Simulation summary

| Crystal | Symmetry | Case | Method | Remark | Result |
|---|---|---|---|---|---|
| loss of O⁻ from Re(O)H on gas-phase electron attachment to leave neutral ReH | - | - | CCSD(T)//ωB97X-D3(BJ) | not checked against measurements; some of this molecule's thresholds have a large triples correction; includes a large, rough spin-orbit shift; a ground state's spin is unsure | thermochemical threshold energy at 0 K 4.95 eV |
| isolated slab with 2 metal-atom layers built from bulk ferroelectric Pca21 Hf0.5Zr0.5O2 in the (001) orientation | - | P_s along c, interleaved Hf and Zr atomic layers, each surface carrying 2 H2O and the positive one donating 1 H⁺ to the negative one, counts per 26 Å² cell | HSE06 on r2SCAN+rVV10 geometries | not checked against measurements; sensitive to the arrangement of H; the k-mesh can miss a band edge | electron affinity (from the bulk band edge, polarization's positive face) 1.08 eV; electron affinity (from the bulk band edge, polarization's negative face) 1.22 eV |
| CH3CCH2N(CH3)CH3 on the mixed aluminum/nickel-terminated NiAl (110) surface | - | - | r2SCAN+rVV10//rev-vdW-DF2 | the same calculation in rev-vdW-DF2 missed its lab check | formation energy (against CH4(g), NH3(g) and H2(g)) 4.95 eV |
| the gas-phase dissociation RhMe3 → RhMe2 + CH3 | - | - | ωB97M-V//ωB97X-D3(BJ) | not checked against measurements | bond dissociation energy at 0 K 2.38 eV |
| La3Pt2 | R-3 | r2SCAN structure | LAK | - | product ρλ of resistivity and mean free path (constant mean free path, along a) 27.7 ×10⁻¹⁶ Ω m²; product ρλ of resistivity and mean free path (constant mean free path, along c) 26.5 ×10⁻¹⁶ Ω m²; product ρλ of resistivity and mean free path (constant mean free path, from the conductivity's mean over directions) 27.3 ×10⁻¹⁶ Ω m² |
| TiN(100) (clean surface) | - | inhibitor layer of ethanol (bound by EtOH → C2H5O* + ½ H2), lateral cell area: 1.78 nm² | RPBE//r2SCAN+rVV10 | r2SCAN+rVV10 missed its lab check on layers' densities and losses | reaction energy per added molecule (from 6.2 to 6.7 per nm²) 0.23 eV |
| molybdenum | Im-3m, No. 229 | under [110] uniaxial compressive stress | r2SCAN | not checked against measurements | ideal compressive strength (first peak of the true stress) 32.0 GPa; engineering compressive strain at the peak stress 12 %; ratio of the ideal strength to the Young's modulus 0.108 |
| gas-phase reaction TaF4(OH) → TaF3(OH) + F | - | - | a collision-limit estimate on PBE0-D3(BJ) | not checked against measurements | log10 of an upper bound on the high-pressure rate constant in s⁻¹ (200 °C) -45.0; log10 of an upper bound on the high-pressure rate constant in s⁻¹ (300 °C) -34.1; log10 of an upper bound on the high-pressure rate constant in s⁻¹ (400 °C) -26.4 |
| amorphous Ga-Zn oxide (Ga:Zn = 1:1) | - | H atom (of a hydroxyl; nearest O at 1.028 and 1.52 Å; its O has Ga at 1.85 Å (which has 4 O), Ga at 1.88 Å (4 O)) at interstitial H (charge +1; as a hydroxyl; nearest metals Ga at 2.4 Å, Ga at 2.5 Å, Ga at 2.5 Å, Zn at 2.6 Å and Zn at 2.7 Å) | LAK on r2SCAN geometries | such values missed their lab check, which had only other elements; a learned potential made the glass | quadrupole coupling C_Q of ²H 0.133 MHz; field-gradient asymmetry η 0.18 |
| NH2* on Co/Si-terminated CoSi(100) | - | simulation cell of 1.17 nm² in the surface plane | rev-vdW-DF2 | the surface itself rearranges | work function (11.9 per nm²) 2.79 eV; mean Bader charge per adsorbate (11.9 per nm²) -0.66 e; work function (15.4 per nm²) 2.45 eV; mean Bader charge per adsorbate (15.4 per nm²) -0.67 e |
| gas-phase reaction Rh(EtCp)(chd) → Rh(EtCp) + chd | - | chd: 1,3-cyclohexadiene | a collision-limit estimate on r2SCAN-D4//PBE0-D3(BJ) with Lindemann falloff | not checked against measurements; the products need a change of spin | log10 of an upper bound on the rate constant in s⁻¹ (300 °C, in 100 Pa of N2) -10.8 |
| Si0.5Ge0.5(100)-(2×1), with one H on each dimer atom | - | etch step (*Ge)Ge(OH)3 + H2O(g) + H2O(g) → *GeH + Ge(OH)4(g) + H2O(g) (H2O breaking the last Ge-Ge back bond, with a second H2O as the proton's relay; once the site has reacted with 2 H2O), 1.22 nm² cell | ωB97M-V//r2SCAN+rVV10 with a CCSD(T) cluster correction | not checked against measurements; one random arrangement of the alloy | co-adsorption energy of both molecules before reaction (negative if bound) -0.92 eV; reaction energy (from the separated reactants to the separated products) 0.22 eV; reaction energy (from the separated reactants to the adsorbed products, before desorption) -0.68 eV; desorption energy of both gaseous products 0.90 eV |
| the reaction Mo(NH)(CO)* → MoN(CO)* + H* on Mo/N-terminated β-Mo2N(001) | - | - | harmonic transition-state theory on optB88-vdW//rev-vdW-DF2 | the same calculation in rev-vdW-DF2 missed its lab check on barriers | log10 of the forward rate constant in s⁻¹ (200 °C) 0.8; log10 of the forward rate constant in s⁻¹ (300 °C) 3.0; log10 of the forward rate constant in s⁻¹ (400 °C) 4.6; log10 of the backward rate constant in s⁻¹ (300 °C, per site at unit coverages) 3.4 |
| the reaction CH2C(CH)N* → CH2CN* + CH* on Si-terminated TaSi2(10-12) | - | - | harmonic transition-state theory on rev-vdW-DF2 | this method missed its lab check on barriers | log10 of the forward rate constant in s⁻¹ (200 °C) 5.9; log10 of the forward rate constant in s⁻¹ (300 °C) 7.2; log10 of the forward rate constant in s⁻¹ (400 °C) 8.1; log10 of the backward rate constant in s⁻¹ (300 °C, per site at unit coverages) 8.5 |
| gaseous GaClI | - | name: chloroiodogallium | r2SCAN-D4//ωB97X-D3(BJ) | not checked against measurements; probably a little low, as the bonds to iodine come out too short | vertical electron affinity 2.32 eV; anion vertical detachment energy 3.39 eV |
| ZnInGaO4 | R3m | ordered model, (3 Ga + 1 Zn)-coordinated O site | PBEsol | - | distance from O to Ga (the 3 nearest Ga) 1.91 Å; stretching force constant between O and Ga (the 3 nearest Ga) 6.9 eV/Å²; distance from O to Zn (the nearest Zn) 2.52 Å; stretching force constant between O and Zn (the nearest Zn) -0.7 eV/Å² |
| gaseous ZnI2 | - | name: zinc diiodide | ωB97X-D3(BJ) | - | Hirshfeld charge on the Zn atom 0.42 e; Hirshfeld charge on each I atom -0.21 e |
| gas-phase ligand exchange Ir(acac)(cod) + AlH3 → IrH(cod) + AlH2(acac) | - | acac: acetylacetonate, cod: 1,5-cyclooctadiene | transition-state theory with Eckart tunneling on PW6B95-D3(BJ)//ωB97X-D3(BJ) | not checked against measurements; in ωB97M-V at 300 °C it's limited by collisions, so only an upper bound; overstated, as the saddle lies below the reactants; the pair may be trapped as a complex | log10 of the rate constant in cm³ molecule⁻¹ s⁻¹ (100 °C, high-pressure limit) -9.4; log10 of the rate constant in cm³ molecule⁻¹ s⁻¹ (200 °C, high-pressure limit) -9.3; log10 of the rate constant in cm³ molecule⁻¹ s⁻¹ (300 °C, high-pressure limit) -9.3; log10 of the rate constant in cm³ molecule⁻¹ s⁻¹ (400 °C, high-pressure limit) -9.3 |
| amorphous indium gallium zinc oxide with an atomic ratio of In:Ga:Zn = 2:1:1 | - | Ga atom (bonded to 5 O; to 4 O without the defect; 3.65 Å from the defect) at an O vacancy holding one H (charge +1; as H on metal; the missing O was bonded to 1 In, 1 Ga and 2 Zn; nearest metals In at 1.9 Å, Zn at 2.0 Å, Zn at 2.1 Å, Ga at 2.2 Å and Ga at 3.6 Å) | HSE06 on r2SCAN geometries | such values missed their lab check; a learned potential made the glass | quadrupole coupling C_Q of ⁷¹Ga -9.5 MHz |
| amorphous indium gallium zinc oxide with an atomic ratio of In:Ga:Zn = 2:1:2 | - | O atom (neighbours Ga at 1.83 Å (which has 4 O), Ga at 1.83 Å (4 O), In at 2.14 Å (6 O)), pristine structure from quench run 3, 1 eV line broadening, absolute energy scale set by the measured peak of ZnO | LAK with a full core hole on r2SCAN geometries | not checked against measurements; a learned potential made the glass | peak cross-section of the O K-edge absorption (1st of 2 peaks) 0.84 Mb; peak cross-section of the O K-edge absorption (2nd of 2 peaks) 1.33 Mb |
| α-cristobalite SiO2(101) surface with 4.9 single silanol groups per nm² | - | band of the Si-O stretch of O bonded to Hf and Si (mixed with the Hf-O stretch of O bonded to Hf and Si; one mode per cell) at the reacting site before the step Hf-O-H* + HfCl4 → Hf-O-HfCl3* + HCl (earlier: HfCl4 binds at O-H and loses Cl as HCl, then H2O replaces the grafted group's Cl with OH, releasing HCl (three times)), lateral cell size 1.6 nm² | r2SCAN+rVV10 | - | mean length of the stretching bonds 1.608 Å; Cartesian force constant between the bond's two atoms (along the bond) 26.6 eV/Å²; share of the named motion in the band 49 % |
| tetragonal BaTiO3 | P4mm | interstitial Mg | DD-RSH-CAM | the perfect host is probably unstable at 0 K | distance from the Mg atom to its nearest neighbour, O (charge +2) 1.91 Å; distance from the Mg atom to its nearest neighbour, O (charge +1) 1.90 Å |
| bimolecular gas-phase exchange MoO2Cl2 + SiH(CH3)3 → MoH(O)2Cl + SiCl(CH3)3 | - | - | PW6B95-D3(BJ)//ωB97X-D3(BJ) | not checked against measurements | reaction enthalpy at 298 K 16.5 kJ/mol |
| gaseous ICl3 | - | name: iodine trichloride | ωB97M-V without VV10//ωB97X-D3(BJ) | - | dipole moment 0.31 D |
| Ge–H oxidation in Ge(SiH3)F2–H (SiGe cluster model) by H2O2(aq) | - | 3 additional explicit water molecules, 1 M etchant, stepwise oxidation | ωB97M-V/C-PCM//B3LYP-D4 | this method missed its lab check; in ωB97M-V/SMD it lies below a neighboring minimum, so is no barrier from that side | Gibbs energy of the first transition state relative to the separated reactants (Ge-O forms and H transfer, 25 °C) 47.9 kJ/mol |
| an isolated pair of neutral Ag and In atoms | - | lowest electronic state found, positive if the In end is positive | scalar-relativistic r2SCAN | - | dipole moment (0.35 Å apart) -0.78 D; dipole moment (0.4 Å apart) -0.96 D; dipole moment (0.45 Å apart) -1.02 D; dipole moment (0.5 Å apart) -0.78 D; dipole moment (0.6 Å apart) 0.74 D; dipole moment (0.7 Å apart) 0.62 D |
| bare Ru(0001) surface | - | full inhibitor layer of isopropanol (bound by iPrOH → C3H7O* + ½ H2), A = 1.57 nm², θ = 3.8 molecules nm⁻² | r2SCAN+rVV10 | - | diameter of the widest opening once the most weakly held molecule is removed 3.6 Å; fraction of the surface covered by the molecules' van der Waals spheres 0.88; diameter of the widest opening 2.4 Å; mean height of the molecules' top atoms above the surface 4.6 Å |
| 2H-molybdenum disulfide | P63/mmc, No. 194 | C-for-S substitution complexed with a Ti-for-Mo substitution, 2H polytype, at the measured lattice, charge -1, Cs symmetry, local vibrational mode: the highest of 3 | PBEsol | - | harmonic wavenumber 638 cm-1 |
| wurtzite-structure GaN containing 8.33 at.% lithium and 16.7 at.% hafnium relative to total cations | - | zero stress, one Ga36Hf8Li4N48 special quasirandom structure (SQS) | r2SCAN+rVV10 | - | mean Born effective charge of Ga (perpendicular to c) 2.70 e; mean Born effective charge of Ga (along c) 2.82 e; mean Born effective charge of Hf (perpendicular to c) 3.56 e; mean Born effective charge of Hf (along c) 4.03 e; mean Born effective charge of Li (perpendicular to c) 0.95 e; mean Born effective charge of Li (along c) 1.05 e |
| gaseous Si(OSiH3) | - | name: (siloxo)silicon | ωB97M-V without VV10//ωB97X-D3(BJ) | - | dipole moment 0.77 D |
| RuH(PF3)2* → Ru(PF3)2* + H* step on ruthenium/silicon-terminated CsCl-type RuSi(110) | - | - | harmonic transition-state theory on r2SCAN+rVV10//rev-vdW-DF2 | the same calculation in rev-vdW-DF2 missed its lab check on barriers | log10 of the forward rate constant in s⁻¹ (200 °C) 6.6; log10 of the forward rate constant in s⁻¹ (300 °C) 7.8; log10 of the forward rate constant in s⁻¹ (400 °C) 8.6; log10 of the backward rate constant in s⁻¹ (300 °C, per site at unit coverages) 9.9 |
| atomic H adsorbed on Ir(111), with a quarter layer of O in fcc hollows (2×2) | - | at an adsorbate coverage of 0.98 per square nanometre | RPBE | not checked against measurements | adsorption energy (negative if bound) -2.64 eV; adsorption energy (against half a free H2 molecule) -0.35 eV |